Computed values

Rhenium diffusion via vacancies in W (Pm3̄n, #223) (replacing tungsten, with a tungsten-site vacancy as its partner) was studied in r2SCAN, where its q_Bader(Re) at the transition state equals -0.28 e, its m_Re at the TS equals 0 μB, its saddle-point relaxation volume equals -7.7 Å³ and its minimum Re-W distance at the transition state equals 2.58 angstrom. The nitrogen-rhenium pair (N_S–Re_Mo) in molybdenite (MoS₂) (P6₃/mmc, #194) (2H polytype, at the measured lattice, charge 0, atom: Re with 1 N at 2.02 Å and 5 S at 2.39 to 2.40 Å, part of the defect) was studied in r2SCAN, where its ground-state Bader charge of Re equals 1.13 e. Within r2SCAN+rVV10, one Re atom on free-standing monolayer 1T-TiS2 with one S vacancy in the upper face (where it lands from above) is found to have a Re Bader charge of 0.07 e, a Hirshfeld magnetic moment of Re of 0.68 μB, a net magnetic moment (spin) of 1 μB, a shortest Re-S distance of 2.31 angstrom and a shortest Re-Ti distance of 2.40 angstrom.